At the r²SCAN+rVV10 level, the (001) surface of Tl₃ScIn₂Se₆ [C2/m] shows a γ_surf of 0.33 J m-2.

At the r²SCAN+rVV10 level, the (101̄4) surface of TlYS₂ [R3̄m] shows a VBM depth below vacuum (semi-local functional) of 4.35 eV and a depth of the conduction band minimum below the vacuum level in semilocal DFT of 2.62 eV.

At the r2SCAN level, InGaP₂ [P4̄2c] shows a clamped-ion permittivity ε∞ computed with the r2SCAN functional of 9.63.

At the r2SCAN level, the (130) surface of coesite (SiO2) [C2/c] shows a γ_surf of 2.09 J m-2. When SiO2 (phase not stated) is measured, the mean surface energy is 0.287 J/m² (surface free energy in vacuo).